DFT results

crystal; space group; system; theory; remark; result
Ge1 Si1 Ta1 Ti1; Pm, No. 6; -; DFT (PBEsol); -; near-Fermi-level density of states (DOS, window half-width ≈ 0.2 eV) 0.539 states/eV per atom
Li4PCl; R-3m; +2% biaxial strain in the (0001) plane, other dimensions held; DFT-LDA; -; conduction-band effective mass 0.30 m₀
CuBr; -; sheet, on the lattice of CuI; DFT (PBE); -; "mean nearest-neighbor separation 2.537 Å; vertical height h between the lowest and highest atoms 2.961 Å; mean distance d_avg of the 4 nearest atoms from the Br site 2.537 Å"
Na1 S2 Sm1; P4/mmm, No. 123; -0.8% biaxial strain in the (001) plane; PET-OMat-S (machine-learned potential); -; cell volume per atom 22.7 Å^3/atom
Al4 C4 Zr1; P-3m1, No. 164; -3% uniaxial strain along [1-100]; DFT (PBE); -; ⟨ε_⊥⟩ 0.708 %
ordered Ga0.75Al0.25P0.75As0.25; R3m, No. 160; -; DFT (PBE); -; calculated energy band gap 1.12 eV
Hf3 Se4 Sn1 Te4; -; atomically thin sheet; DFT (PBE); -; calculated energy band gap 0.00 eV
Au1 Cu3 O12 V4; R-3, No. 148; -; r2SCAN meta-GGA; -; maximum site-projected spin moment 0.850 μB
zinc-blende strontium oxide; -; -; rigid-ion Morse (force field); -; ΔE relative to the B1 phase 288.6 meV/atom
Al1 Ga2 P3; P3m1, No. 156; +1% biaxial strain in the (11-20) plane; MACE-MPA-0 (machine-learned potential); -; cell volume per atom 21.1 Å^3/atom
LaTiNO2; Pmma; at 5 GPa; DFT (PBE); -; conduction-band effective mass 0.46 m₀
Ag1 As1 Ba1; P63/mmc, No. 194; -; DFT-LDA; -; "VRH shear modulus G 34.91 GPa; Young's modulus E in the Hill approximation 87.32 GPa; elastic constant C11 128.0 GPa; elastic constant C12 43.52 GPa; elastic constant C13 33.96 GPa; elastic constant C33 71.20 GPa"
K1 La1 O6 Zr2; I-42m, No. 121; +1.6% biaxial strain in the (001) plane; DFT (PBE); -; "directionally averaged hole effective mass (harmonic mean) 1.386 m₀; E(ε) − E(0) 5.477 meV/atom; average in-plane stress (σ_xx + σ_yy)/2 (tensile > 0) 4.045 GPa"
Hf1 O8 W3; P2/m, No. 10; -; DFT (PBEsol); -; cell volume per atom 11.4 Å^3/atom
Al1 Fe1 O3; R32, No. 155; -; MACE-MPA-0 (machine-learned potential); not the ground state; "VRH shear modulus G 86.55 GPa; Young's modulus E in the Hill approximation 219.0 GPa; elastic constant C11 283.4 GPa; elastic constant C12 115.9 GPa; elastic constant C13 81.42 GPa; elastic constant C33 278.0 GPa"
Ga3AlP4; P3m1; -1% uniaxial strain along [0001]; WC; -; calculated E_g^dir 1.407 eV
ordered K0.5Li0.5HTe; Pm, No. 6; -; HSE06@PBE; -; calculated energy band gap 3.11 eV
α-RhBi2; -; +3% biaxial strain in the (001) plane; DFT (PBEsol); -; "near-Fermi-level density of states (DOS, window half-width ≈ 0.4 eV) 0.407 states/eV per atom; E(ε) − E(0) 23.35 meV/atom; average in-plane stress (σ_xx + σ_yy)/2 (tensile > 0) 4.917 GPa"
ordered SrZr0.5Ti0.5O3; I4/m, No. 87; +1% uniaxial strain along [001]; rigid-ion Morse (force field); -; cell volume per atom 13.1 Å^3/atom
Al10 Nb1 W1; R-3, No. 148; +1% uniaxial strain along [0001]; r2SCAN meta-GGA; -; ⟨ε_⊥⟩ -0.247 %
Pt2 Rb1 S3; R-3m, No. 166; -; MACE-MPA-0 (machine-learned potential); -; enthalpy of formation -0.69 eV per atom
Nb1 O6 Ru1 Sr2; I4/m, No. 87; +1.5% biaxial strain in the (001) plane; PBEsol+D3(BJ)-ATM; -; "near-Fermi-level density of states (DOS, window half-width ≈ 0.2 eV) 0.334 states/eV per atom; DOS spin polarization near E_F -68.91 %; maximum site-projected spin moment 0.560 μB; E(ε) − E(0) 6.199 meV/atom; average in-plane stress (σ_xx + σ_yy)/2 (tensile > 0) 5.256 GPa"
Ni2GeSi; Pmm2; +2.4% uniaxial strain along [100]; DFT (PBE); -; "unit-cell parameter a 3.116 Å; length of lattice vector b 3.363 Å; unit-cell parameter c 4.803 Å; crystallographic density D_x 7.194 g cm⁻³; mean nearest-neighbor separation 2.368 Å; minimum distance from Si to its nearest neighbors 2.337 Å"
gallium arsenide; -; atomically thin sheet; DFT-LDA; -; calculated energy band gap 0.00 eV